DFT results

Task: estimate the vdW-DF-C09 result for PdNiCu2Sn4 (P-3m1, No. 164).
Answer: E_form -0.15 eV atom⁻¹

Q: What does GGA-PBE give for BaLaScO4 (I4mm, No. 107)?
A: The E_form is -3.21 eV atom⁻¹.

Task: estimate the GGA-PBEsol result for CoPdSi4 (P4/mmm, No. 123).
Answer: E_form -0.45 eV atom⁻¹

Task: estimate the GGA-PBE result for WNiP8 (P-31c, No. 163).
Answer: E_form -0.26 eV atom⁻¹

Task: estimate the PET-OMat-S (machine-learned potential) result for MnNiP2 (P-3m1, No. 164).
Answer: E_form -0.48 eV atom⁻¹

Q: What does r²SCAN give for Al2BP3 (P3m1, No. 156)?
A: The E_form is -0.40 eV atom⁻¹.

Task: estimate the GGA-PBEsol result for MgZn4CdSe6 (C2, No. 5).
Answer: E_form -0.73 eV atom⁻¹

Task: estimate the GGA-PBE result for TaMoB2 (R-3m, No. 166).
Answer: E_form -0.46 eV atom⁻¹